Computed values

r2SCAN+U gives tetragonal BaCuO$_{2}$ (barium cuprate) (#131) a density of 6.41 g/cm³ and an E$_{compound}$ − E$_{competing}$ phases of 29 meV atom⁻¹.
In the lab, TiFe (Pm-3m) shows a density of 6.5 g/cm³ (298 K, as-cast). r2SCAN predicts that B2 TiFe has a density of 6.79 g/cm³, an E$_{coh}$ per atom of 4.90 eV/atom and a Fermi-level density of states of 0.187 per eV per atom.
r2SCAN gives Mg6Sc5Ti7S24 (P-3m1) a density of 2.85 g/cm³ and an E$_{coh}$ per atom of 4.97 eV/atom.
r2SCAN predicts that orthorhombic As4 Ba1 Fe4 (#25) has a density of 5.96 g/cm³, an E$_{compound}$ − E$_{competing}$ phases of 107 meV atom⁻¹, an E$_{coh}$ per atom of 3.90 eV/atom and a Fermi-level density of states of 0.36 per eV per atom.
r2SCAN+rVV10 gives orthorhombic Bi1 Mo1 O4 (#52) a density of 7.67 g/cm³, an E$_{compound}$ − E$_{competing}$ phases of 59 meV atom⁻¹, an E$_{coh}$ per atom of 5.16 eV/atom and a Fermi-level density of states of 0.23 per eV per atom.
r2SCAN gives Fe3IrPd2 (P4/mmm) a density of 11.62 g/cm³, an E$_{compound}$ − E$_{competing}$ phases of 43 meV atom⁻¹, an E$_{coh}$ per atom of 5.00 eV/atom and a Fermi-level density of states of 0.65 per eV per atom.
r2SCAN+rVV10 gives orthorhombic Bi2 O7 W1 (#29) a density of 9.22 g/cm³, an E$_{compound}$ − E$_{competing}$ phases of 106 meV atom⁻¹ and an E$_{coh}$ per atom of 4.96 eV/atom.
r2SCAN gives tetragonal Ca1 Co2 Mg1 N2 (#115) a density of 4.32 g/cm³, an E$_{coh}$ per atom of 4.35 eV/atom and a Fermi-level density of states of 0.022 per eV per atom.
r2SCAN gives triclinic Mg1 O3 Ta1 (#2) a density of 7.60 g/cm³, an E$_{compound}$ − E$_{competing}$ phases of 101 meV atom⁻¹ and an E$_{coh}$ per atom of 6.53 eV/atom.
r2SCAN+rVV10 gives triclinic Hf1 Pd2 Se6 Ta1 (#2) a density of 7.68 g/cm³, an E$_{compound}$ − E$_{competing}$ phases of 47 meV atom⁻¹, an E$_{coh}$ per atom of 4.89 eV/atom and a Fermi-level density of states of 0.09 per eV per atom.
Experiment gives Be2SiO4 (phenacite, R-3) a density of 3 g/cm³. r2SCAN predicts that Be2SiO4 (P21/m) has a density of 2.83 g/cm³ and an E$_{coh}$ per atom of 6.28 eV/atom.
r2SCAN predicts that PdHf2O5 (P1) has a density of 9.36 g/cm³, an E$_{compound}$ − E$_{competing}$ phases of 84 meV atom⁻¹ and an E$_{coh}$ per atom of 6.79 eV/atom.
Experiment gives MnO2 (phase not stated) a density of 5.08 g/cm³. r2SCAN+U predicts that cubic MnO$_{2}$ (manganese dioxide) (#227) has a density of 4.40 g/cm³ and an E$_{compound}$ − E$_{competing}$ phases of 67 meV atom⁻¹.
r2SCAN+rVV10 predicts that cubic Pd4 Sb4 Sc3 Ti1 (#215) has a density of 7.31 g/cm³, an E$_{compound}$ − E$_{competing}$ phases of 30 meV atom⁻¹, an E$_{coh}$ per atom of 4.86 eV/atom and a Fermi-level density of states of 0.38 per eV per atom.
r2SCAN predicts that monoclinic B8 Zr1 (#12) has a density of 3.97 g/cm³, an E$_{compound}$ − E$_{competing}$ phases of 106 meV atom⁻¹, an E$_{coh}$ per atom of 6.38 eV/atom and a Fermi-level density of states of 0.12 per eV per atom.
r2SCAN predicts that triclinic Ba1 Cu3 Nb1 O5 (#1) (spin-restricted) has a density of 5.83 g/cm³ and an E$_{coh}$ per atom of 5.39 eV/atom.
r2SCAN predicts that monoclinic C1 Ti2 Zr1 (#12) has a density of 5.12 g/cm³, an E$_{compound}$ − E$_{competing}$ phases of 116 meV atom⁻¹, an E$_{coh}$ per atom of 6.12 eV/atom and a Fermi-level density of states of 0.67 per eV per atom.
r2SCAN gives trigonal Fe1 O4 Rb1 Si1 (#149) a density of 3.45 g/cm³ and an E$_{coh}$ per atom of 5.44 eV/atom.
r2SCAN+U predicts that orthorhombic Ba2 Bi1 Co1 O5 (#40) has a density of 6.98 g/cm³ and an E$_{compound}$ − E$_{competing}$ phases of 24 meV atom⁻¹.
r2SCAN+rVV10 gives Ga(HF2)F2 (Immm) a density of 3.57 g/cm³, an E$_{compound}$ − E$_{competing}$ phases of 106 meV atom⁻¹ and an E$_{coh}$ per atom of 3.90 eV/atom.
r2SCAN predicts that Zr2PtGe (P21/m) has a density of 9.62 g/cm³, an E$_{compound}$ − E$_{competing}$ phases of 54 meV atom⁻¹, an E$_{coh}$ per atom of 6.24 eV/atom and a Fermi-level density of states of 0.66 per eV per atom.
r2SCAN+U gives monoclinic O6 Re1 Ti2 (#14) a density of 6.51 g/cm³.
r2SCAN+rVV10 gives monoclinic N6 Sn1 W2 Zr1 (#15) a density of 7.50 g/cm³, an E$_{compound}$ − E$_{competing}$ phases of 112 meV atom⁻¹ and an E$_{coh}$ per atom of 6.15 eV/atom.
r2SCAN+rVV10 gives triclinic Cu2 Se3 (#2) a density of 5.57 g/cm³, an E$_{compound}$ − E$_{competing}$ phases of 78 meV atom⁻¹, an E$_{coh}$ per atom of 3.36 eV/atom and a Fermi-level density of states of 0.48 per eV per atom.